Computed values

Q: What does r²SCAN give for gallium monoxide in P6_3/mmc?
A: The modulus of rigidity is 45 GPa and the Young modulus is 112 GPa.

Task: estimate the r²SCAN result for the yttrium indium nitride YInN2 in P3m1.
Answer: modulus of rigidity 59 GPa and Young modulus 155 GPa

Task: estimate the r²SCAN result for the yttrium bismuth oxide Y5Bi3O12 in Im-3m.
Answer: modulus of rigidity 50 GPa and Young modulus 130 GPa

Q: What does r²SCAN+rVV10 give for wurtzite cadmium sulfide in P6_3mc?
A: The modulus of rigidity is 16 GPa and the Young modulus is 44 GPa.
In experiments on it, the shear modulus is 15 GPa (hexagonal, polycrystal, 293 K) and the Young's modulus is 42 GPa (hexagonal, polycrystal, 293 K).

Task: estimate the r²SCAN+U result for the calcium titanium oxide CaTi4O8 in P-1.
Answer: modulus of rigidity 52 GPa and Young modulus 131 GPa

Q: What does r²SCAN give for TaFe2Ru9Ga2Al4 in C2/m?
A: The modulus of rigidity is 124 GPa and the Young modulus is 315 GPa.

Q: What does r²SCAN give for intermetallic AgAuZn2 in Fm-3m?
A: The modulus of rigidity is 27 GPa and the Young modulus is 75 GPa.

Q: What does PBEsol give for Zr2NbC2N in Immm?
A: The modulus of rigidity is 189 GPa and the Young modulus is 460 GPa.

Task: estimate the r²SCAN+rVV10 result for K5OCl in C2/c.
Answer: modulus of rigidity 6 GPa and Young modulus 16 GPa

Task: estimate the r²SCAN result for La8LuSc5Al2O24 in P-1.
Answer: modulus of rigidity 86 GPa

Task: estimate the r²SCAN result for CuAu-I-type MnIr.
Answer: modulus of rigidity 151 GPa and Young modulus 369 GPa

Task: estimate the r²SCAN+rVV10 result for K2NaAlH2F4 in I4/mmm.
Answer: modulus of rigidity 32 GPa and Young modulus 78 GPa

Q: What does r²SCAN+U give for the copper tantalum oxide CuTaO3 in R-3c?
A: The modulus of rigidity is 85.7 GPa and the Young modulus is 228 GPa.

Q: What does r²SCAN give for the lithium silver vanadium telluride LiAgV2Te3 in P6_3mc?
A: The modulus of rigidity is 29 GPa and the Young modulus is 75 GPa.

Q: What does r²SCAN give for the titanium tin oxide Ti3Sn7O20 in Cmmm?
A: The modulus of rigidity is 104 GPa and the Young modulus is 268 GPa.

Task: estimate the r²SCAN+rVV10 result for Cs2Cd3Te4 in Ibam.
Answer: modulus of rigidity 10 GPa and Young modulus 26 GPa

Q: What does r²SCAN give for BaLa4Si3O13 in P-6?
A: The modulus of rigidity is 54 GPa and the Young modulus is 141 GPa.

Task: estimate the r²SCAN+rVV10 result for the platinum selenide PtSe4 in P2_1/c.
Answer: modulus of rigidity 20 GPa and Young modulus 51 GPa

Q: What does r²SCAN give for Zr3B4S in P-6m2?
A: The modulus of rigidity is 181 GPa and the Young modulus is 422 GPa.

Task: estimate the r²SCAN result for NaBa2Ge2 in P4/mbm.
Answer: modulus of rigidity 15 GPa and Young modulus 37 GPa

Q: What does r²SCAN+U give for copper germanate in P2_1/c?
A: The modulus of rigidity is 74 GPa and the Young modulus is 194 GPa.

Task: estimate the r²SCAN result for silicon carbide in P6cc.
Answer: modulus of rigidity 144 GPa and Young modulus 339 GPa
Experiment gives SiC (phase not stated) a shear modulus of 192 GPa and a Young's modulus of 410 GPa (ceramic, 293 K).

Task: estimate the r²SCAN result for B5CN4 in Immm.
Answer: modulus of rigidity 83 GPa and Young modulus 203 GPa

Q: What does r²SCAN give for MgHf2CoNi2Sb3 in I-4m2?
A: The modulus of rigidity is 78 GPa and the Young modulus is 193 GPa.

Q: What does r²SCAN+rVV10 give for VTcN4H4 in Pbcm?
A: The modulus of rigidity is 65 GPa and the Young modulus is 156 GPa.

Task: estimate the r²SCAN result for intermetallic Hf2Fe3Co in P6_3/mmc.
Answer: modulus of rigidity 81 GPa and Young modulus 207 GPa

Q: What does r²SCAN give for Be2B2O5 in C2?
A: The modulus of rigidity is 168 GPa and the Young modulus is 403 GPa.

Task: estimate the r²SCAN result for Zr4BN in Imma.
Answer: modulus of rigidity 63 GPa and Young modulus 163 GPa

Task: estimate the r²SCAN result for the lithium molybdenum oxide LiMoO3 in R3c.
Answer: modulus of rigidity 101 GPa and Young modulus 246 GPa

Task: estimate the r²SCAN+rVV10 result for the copper beryllium telluride Cu2Be13Te14 in R3m.
Answer: modulus of rigidity 39 GPa and Young modulus 97 GPa

Task: estimate the r²SCAN+U result for the gallium molybdenum oxide GaMoO4 in I4_1md.
Answer: modulus of rigidity 105 GPa and Young modulus 271 GPa

Q: What does r²SCAN+rVV10 give for intermetallic PbBi2 in P-3m1?
A: The modulus of rigidity is 13 GPa and the Young modulus is 35 GPa.